Calculated properties

| Crystal | Space group | System | Theory | Remark | Result |
|---|---|---|---|---|---|
| 5-atom Co cluster adsorbed on Si(111) whose top Si atoms each carry one CH3 | - | most stable cluster geometry obtained, surface reaction not included | PBEsol | the same calculation in r2SCAN+rVV10 missed its lab check; may include a change of the surface itself; an atom lies within the surface; the lowest form lies wholly beneath the top layer; a cluster changed between flat and heaped in this method; the flat form isn't level | E_b/n relative to isolated adatoms (positive = attractive) 0.82 eV; binding energy of one atom to the rest of the adsorbed cluster, relative to an isolated adatom (positive if bound) 1.35 eV; energy per metal atom referenced to the bulk phase of the metal 0.36 eV; E_b = (E_slab + n E_atom − E_cluster/slab)/n 5.46 eV; E_frag (3 + 2 atoms, fragments adsorbed) 2.22 eV |
| w-AlN | - | Zr_{Al}–N_{i} center, charge -1, spin 1/2, about C1 symmetry, nucleus: Al with 5 N at 1.89 to 1.97 Å, 1.89 Å from the atom with the most spin | r2SCAN on HSE06 geometries | this charge is never the stable one; the isotropic part lacks core polarization | isotropic component of the aluminum-27 hyperfine interaction -25.0 MHz; ²⁷Al anisotropic hyperfine constant b (A∥ = a + 2b) 2.16 MHz |
| α-cristobalite SiO2(101) surface with 4.9 single silanols/nm² | - | etch step (*CH2)2(*O)SiF + H2O(g) → (*CH2)2SiF(OH) + *OH (H2O breaking the Si-O back bond; CH2 in place of two of the site's O neighbours), simulation box with 1.63 nm² in-plane area | r2SCAN+rVV10 | this method missed its lab check on barriers | activation energy from the adsorbed state 1.86 eV; E(TS) − E(separated reactants) 1.15 eV; backward barrier 0.88 eV |
| P21/c-phase HfO2 with 12.5% of cation sites La, 6.25% of cation sites Si and 3.12% of O sites vacant to compensate charge | - | fully relaxed Hf26La4Si2O62 supercell, one special quasi-random structure | r2SCAN+rVV10 | not checked against measurements; a more distorted form of the stress-free monoclinic phase is lower | Hill-averaged bulk modulus 162 GPa; shear modulus (Voigt–Reuss–Hill average) 75 GPa |
| the gas-phase dissociative ionization e⁻ + Sn(OH)(iPr-amd) → Sn(iPr-amd)⁺ + OH + 2 e⁻ | - | iPr-amd: N,N'-diisopropylacetamidinato | ωB97M-V//ωB97X-D3(BJ) | not checked against measurements | thermodynamic energy threshold E_thr at 0 K 9.42 eV |
| bare GaN(10-10) | - | surface N atom (bonded to H and 3 Ga; level with the adsorbate-free surface's top heavy atom) beside reacted H2O2 (split into HO2 (on Ga) and H (on N)), coverage 1.01 per nm² | PBEsol ΔSCF on r2SCAN+rVV10 geometries | its lab check passed, but had no case like this; other products may be lower | E_B(N 1s) (adsorbate-free surface E_vac = 0, calibrated to one experimental line) 402.91 eV; N 1s binding energy shift relative to the substrate peak 0.83 eV |
| step NH3* + F* → NH2* + HF* on Mo5Si3(110) with Si termination | - | - | r2SCAN+rVV10//rev-vdW-DF2 | not checked against measurements | reaction energy for separately adsorbed reactants and products 0.75 eV |
| O diffusion along the Σ9 (114)[1-10] STGB in bcc W | - | - | RPBE | the same calculation in r2SCAN missed its lab check | substitutional oxygen energy relative to the most stable oxygen state there 1.10 eV; relative energy of interstitial O, referenced to the most stable O state there 0.00 eV |
| SiH2I2 on θ-TaN(0001) with a full NH layer in place of the next N layer | - | associative (non-dissociative) adsorption at 1.12 nm⁻² | r2SCAN+rVV10 | an idealized termination; at best metastable, as a reacted form is lower in r2SCAN+rVV10 | closest-contact distance between adsorbate I and surface H atoms not bonded to each other 2.98 angstrom; maximum change in I–Si bond length upon adsorption 0.009 angstrom; maximum change in Si–H bond length upon adsorption 0.003 angstrom |
| m-ZrO2 | - | Ga_{Zr}, charge +2, spin 3/2, about C1 symmetry, nucleus: O with 3 Zr at 2.06 to 2.14 Å, 4.72 Å from the atom with the most spin | HSE06 | a lower, rearranged state exists | principal component of A(¹⁷O) with the smallest absolute value 0.52 MHz; principal component of A(¹⁷O) with the second-largest magnitude 0.72 MHz; ¹⁷O HFC principal value A_ii (greatest in magnitude) -10.2 MHz; core contribution to the ¹⁷O Fermi contact term 3.07 MHz |
| amorphous ternary oxide containing indium and gallium in a mole ratio of 1 to 1 | - | In atom (bonded to 6 O; 3.57 Å from the defect) at an O vacancy (charge 0; the missing O was bonded to 3 In and 1 Ga; nearest metals Ga at 1.5 Å, In at 2.0 Å, In at 2.4 Å, In at 2.5 Å and Ga at 3.5 Å) | r2SCAN | such values missed their lab check, which had only other elements; a learned potential made the glass | ¹¹⁵In quadrupolar coupling constant C_Q 187 MHz; asymmetry η_Q of the quadrupole coupling tensor 0.28 |
| bixbyite In2O3 exposing an adsorbate-free (111) plane | - | Br atom (bonded to 2 In of the surface) of reacted HBr (split into Br (on In) and H (on O)), at a coverage of 0.56/nm² | r2SCAN ΔSCF on r2SCAN+rVV10 geometries | its lab check passed, but had no case like this; other products may be lower | E_B(Br 3d5/2) (adsorbate-free surface E_vac = 0, calibrated to one experimental line) 74.03 eV |
| reaction Ti(CH3CH(CH3)O)2* → Ti(CH3CH(CH3)O)* + CH3CH(CH3)O* on Si/Ti-terminated C54-TiSi2(131) (axes a < b < c) | - | - | rev-vdW-DF2 | this method puts whole depositions too far uphill | reaction energy for separately adsorbed reactants and products 0.99 eV |
| monoclinic HfO2 | - | S_{O}–Sr_{Hf} center, defect charge -2, O site with CN = 3, host d(O–Hf) = 2.04–2.14 Å | r2SCAN | such values missed their lab check | oxygen 1s initial-state core-level shift (CLS) in binding energy with respect to the pristine crystal, for the one atom with the lower value among 2 inequivalent types 2.3 Å from the center of the defect -0.83 eV; initial-state O 1s core-level binding energy shift relative to the pristine crystal for an atom 2.3 Å from the defect center (higher value of 2 inequivalent site types at that distance) -0.76 eV; defect-induced change in the 1s binding energy of one oxygen atom 2.4 Å from the center of the defect (initial-state model, relative to the perfect crystal) -0.90 eV; defect-induced change in the 1s binding energy of one oxygen atom 2.8 Å from the center of the defect (initial-state model, relative to the perfect crystal) -1.01 eV; defect-induced change in the 1s binding energy of one oxygen atom 3.0 Å from the center of the defect (initial-state model, relative to the perfect crystal) -0.53 eV; oxygen 1s initial-state core-level shift (CLS) in binding energy with respect to the pristine crystal, for the one atom with the lower value among 2 inequivalent types 3.5 Å from the center of the defect -0.77 eV |
| ZrCl4 on the unhydroxylated, clean rutile GeO2(110) slab | - | associative (non-dissociative) adsorption at 0.93 nm⁻² | r2SCAN+rVV10 | - | deformation energy of the substrate 2.04 eV; adsorbate distortion energy 3.02 eV; interaction energy of adsorbate and substrate frozen in their adsorbed geometries -7.44 eV; non-local dispersion part of the adsorption energy -0.67 eV; ΔZPE of adsorption 0.05 eV; maximum adsorbate vibrational wavenumber (harmonic approximation) 397 cm⁻¹ |
| Na2Si2O5 in non-crystalline form | - | reaction Na-O + H2 → Na-H + H-O of one molecule with one Na-O bond, at one 2.41 Å bond picked for a low transition state, with the attacked Na bonded to 4 O, and the leaving O to 1 Si and 4 Na at angles of 76°, 89°, 112° and 137° to the bond | transition-state theory on r2SCAN+rVV10 | not checked against measurements; a learned potential made the glass; other bonds change too; the search is unsure in glasses with a metal; no tunnelling or back reaction | log10 of the number of reactions per bond per second at 400 °C when equilibrated with the gas at 1 bar -4.4; log10 of the number of reactions per bond per second at 900 °C when equilibrated with the gas at 1 bar 0.5 |
| bare Rh(111) | - | C atom (in CO; bonded to O, and to 3 Rh of the surface; one of 2 alike) of the adsorbed product of the step Co(C5H5)(CO)* → Co(C5H5)* + CO* (earlier: CoCp(CO)2 dissociates at its bond to CO), coverage 1.01 per nm² | RPBE ΔSCF on r2SCAN+rVV10 geometries | its lab check passed, but had no case like this; may be in another magnetic state; the product may have lower forms | BE(C 1s) relative to the Fermi edge with single-line experimental calibration 285.23 eV |
| amorphous phase of In-Ga-Zn-O with 1:4:1 cation stoichiometry | - | Zn atom (bonded to 4 O; 3.00 Å from the defect) at an O vacancy with one H 3.1 Å away (charge -1; as H on metal; the missing O was bonded to 3 Ga; the metals nearest to the vacant site are Ga at 1.6 Å, Ga at 2.3 Å, Ga at 2.6 Å, Ga at 3.0 Å and Zn at 3.2 Å) | LAK on r2SCAN geometries | such values missed their lab check; a learned potential made the glass; it may ionize in a larger cell; metals trap two of the electrons, and in HSE06 such forms are almost never as stable as charge +1; includes a lasting rearrangement of the glass; the sign means little, as η is near 1 | C_Q (e²qQ/h) of ⁶⁷Zn -10.2 MHz |
| Co | Fm-3m | under uniaxial tension along [111], all other stress components relaxed | PBEsol | - | strain energy at 1% tensile strain 1.4 meV atom⁻¹; strain energy at 2.5% tensile strain 8.0 meV atom⁻¹; strain energy at 5% tensile strain 29.7 meV atom⁻¹; strain energy at 7.5% tensile strain 62.8 meV atom⁻¹; strain energy at 10% tensile strain 105.2 meV atom⁻¹ |
| bare β-Si3N4 (0001) surface | - | C atom (bonded to 2 H, N and C; C-N 1.46 Å, C-C 1.53 Å; one of 3 alike) of intact adsorbed Zr(NEtMe)4, at a coverage of 0.67/nm² | HSE06 ΔSCF on r2SCAN+rVV10 geometries | its lab check passed, but had no case like this; the surface is metastable, as it has a lower form; partly dissociated, with a bond stretched by over 18% | E_B(C 1s) (adsorbate-free surface E_vac = 0, calibrated to one experimental line) 291.37 eV |
| P21/c-phase ZrO2 with 6.25% of cation sites La, 6.25% of cation sites Sc and 3.12% of O sites vacant to compensate charge | - | fully relaxed Zr28La2Sc2O62 supercell, one special quasi-random structure | r2SCAN+rVV10 | - | average effective coordination number of O 3.3; average bond distance of O to its bonded neighbors 2.144 angstrom |
| SiF4 adsorbed on the hydroxylated (010) surface of β-Ga2O3 bearing 5.8 terminal OH/nm² and 5.8 bridging OH/nm² | - | associative (non-dissociative) adsorption at 0.73 nm⁻² | r2SCAN+rVV10 | a bond of the surface opens | net atoms-in-molecules (Bader) charge on the adsorbate -0.03 e; adsorbate-induced shift of the vacuum level 0.26 eV |
| Mn at the symmetric (11-24)[1-100] tilt GB in Ru (hcp) | - | 1.55 at/nm² of solute | r2SCAN | this method missed its lab check; the functionals disagree on the sign | minimum segregation energy over all sites, relative to the most stable bulk Ru site (negative if bound) -0.40 eV |
| amorphous ternary oxide containing indium and gallium in a mole ratio of 1 to 2 | - | O atom (bonded to 3 In; 3.22 Å from the defect) at an O vacancy holding two H (charge +2; as one H on metal and a hydroxyl; the missing O was bonded to 2 Ga; nearest metals Ga at 1.8 Å, Ga at 2.0 Å, Ga at 2.7 Å, In at 3.3 Å and In at 3.5 Å) | LAK on r2SCAN geometries | such values missed their lab check; a learned potential made the glass | electric quadrupole coupling constant C_Q of the O-17 nucleus 3.95 MHz |
| Pb2ZrTiO6 | R3m | Hf_{Ti} | DD-RSH-CAM | this charge state isn't settled | magnitude of the Hf displacement from its lattice site for defect charge +2 0.04 angstrom |
| alpha-Al2O3 | - | Ge_{Al}, total magnetization (μB): 1 for q = 0, 0 for q = -1 | DD-r2SCAN | one charge is never the lowest (negative U); such barriers missed their lab check, and real ones can be far lower | classical barrier for electron capture at charge state 0 (configuration-coordinate diagram) 0.44 eV; Marcus barrier for conduction-band electron capture by the 0 charge state 0.47 eV |
| Zr(NMe2)4 adsorbed on bare In0.5Ga0.5As(110) | - | associative (non-dissociative) adsorption at 0.51 nm⁻² | HSE06-D3//r2SCAN+rVV10 | the same calculation in r2SCAN+rVV10 missed its lab check; the alloy is an ordered stand-in | E_ad (negative values indicate attraction to the surface) -2.36 eV |
| Ge-doped cubic BN (F-43m) with 6.25% of the B sites substituted (5.3×10²¹ cm⁻³) | - | periodic dopants in the neutral charge state, lattice vectors of the r2SCAN-relaxed undoped host, spin-orbit effects omitted | r2SCAN | not checked against measurements | Fermi level referenced to the CBM in the charged, jellium-compensated undoped cell with as many conduction electrons 1.132 eV |
| the gas-phase ligand exchange WO2Cl2 + SiF4 → WO2ClF + SiClF3 | - | - | transition-state theory with Eckart tunneling on ωB97M-V//ωB97X-D3(BJ) | not checked against measurements | log10 of the high-pressure-limit rate constant (cm³ molecule⁻¹ s⁻¹) at 100 °C -28.8; log10 of the high-pressure-limit rate constant (cm³ molecule⁻¹ s⁻¹) at 200 °C -25.8; log10 of the high-pressure-limit rate constant (cm³ molecule⁻¹ s⁻¹) at 300 °C -23.8; log10 of the high-pressure-limit rate constant (cm³ molecule⁻¹ s⁻¹) at 400 °C -22.4 |
| amorphous phase of In-Ga-Zn-O with 3:1:1 cation stoichiometry | - | In atom (bonded to 5 O; 3.32 Å from the defect) at interstitial H (charge +1; as a hydroxyl; nearest metals In at 2.6 Å, Ga at 2.7 Å, In at 2.7 Å, In at 2.9 Å and In at 3.0 Å) | r2SCAN | not checked against measurements; a learned potential made the glass; without the cell's charged background, about 0.2 eV higher per unit of positive charge; with the core hole its sign may differ | initial-state In 1s core-level shift (CLS) from the mean In binding energy in the defect-free film 0.46 eV; initial-state chemical shift of the In 1s XPS binding energy from the same atom's defect-free value 0.29 eV |
| surface reaction H2O2_ads → OOH_ads + H_ads on Mo(110) with 12.5 × 10¹⁴ cm⁻² of preadsorbed CO | - | slab area 1.12 × 10⁻¹⁴ cm² per cell | optB88-vdW//rev-vdW-DF2 | the same calculation in rev-vdW-DF2 missed its lab check on clean surfaces' barriers; the barrier may be far too high, as the path may not begin at the reactant's lowest pose; any barrier to entering the layer is left out; only an estimate, as no saddle converged; a reactant or product has no intact minimum | apparent activation barrier, referenced to the gas-phase reactant 0.22 eV |
| adsorbate-free InAs(110) | - | reaction GaCl3(g) → GaCl2* + Cl* (dissociative adsorption; GaCl2 goes to the As atom and Cl to the In atom) at two bonded surface atoms (bare In and bare As), slab model with a 1.57 nm² lateral cell | RPBE//r2SCAN+rVV10 | r2SCAN+rVV10 missed its lab check on barriers | activation energy from the adsorbed state 0.63 eV; apparent activation energy (TS relative to the separated reactants) -0.46 eV; reverse activation barrier E_a(rev) 0.09 eV |